Q: What does DFT (LDA) give for Fe1 In1 Li2 O4 [I-4m2, no. 119] (under +3.6% shear between [100] and [001])?
A: The density of states within about 0.2 eV of the Fermi level is 0.559 states/eV per atom, the spin polarisation near the Fermi level is -74.73 %, the largest spin moment on one atom is 2.391 μB, the energy relative to the unstrained cell is 2.729 meV/atom and the shear stress is 2.611 GPa.

Q: What does r2SCAN+rVV10 give for N4 Si2 Zr1 [R3m, no. 160] (remark: doubtful)?
A: The hole mass (harmonic mean over directions) is 0.912 m_e.

Task: estimate the SevenNet-l3i5 (machine-learned potential) result for C1 Li6 Se1 [P-6m2, no. 187] (under an applied pressure of 3 GPa).
Answer: volume 13.1 Å³ per atom

Q: What does PET-OMat-S (machine-learned potential) give for Br3 Cl3 Cs2 Sn2 [Pmmm, no. 47]?
A: The lowest optical phonon at the zone centre (negative if imaginary) is -98.75 cm⁻¹.

Task: estimate the DFT-PBE result for C2 Ge1 Si3 [I-4m2, no. 119] (remark: without LO-TO splitting).
Answer: highest zone-center phonon frequency 711 cm⁻¹

Q: What does DFT-PBE give for ScNiP [Pnma]?
A: The lattice constant a is 6.335 Å, the lattice constant b is 3.740 Å and the lattice constant c is 7.086 Å.

Q: What does SCAN give for Mg2 Pb1 Se1 Te2 [Imm2, no. 44] (uniaxially strained by +1% along [010])?
A: The mean electron effective mass is 0.56 electron masses.

Task: estimate the DFT-PBEsol result for Hf1 O3 Sr1 [Imma, no. 74].
Answer: mean electron effective mass 0.56 electron masses

Task: estimate the DFT-PBEsol result for B2 Ga2 N3 P1 [P3m1, no. 156].
Answer: mean electron effective mass 0.28 electron masses

Q: What does MACE-MPA-0 (machine-learned potential) give for Ge2 N4 Sn1 [P2_1/m, no. 11] (under biaxial strain of -1.5% in the (100) plane, other dimensions fixed)?
A: The energy relative to the unstrained cell is 7.655 meV/atom and the mean in-plane stress, positive in tension is -6.019 GPa.

Q: What does CHGNet 0.3.0 (machine-learned potential) give for Ge2 Hf1 O6 Ti1 [P4/mmm, no. 123]?
A: The volume is 12.7 Å³ per atom.

Task: estimate the DFT-PBE result for Ga1 Si2 Ta1 [R3m, no. 160] (under an applied pressure of 8 GPa).
Answer: density of states within about 0.2 eV of the Fermi level 0.533 states/eV per atom and mean Fermi velocity 3.977 10⁵ m/s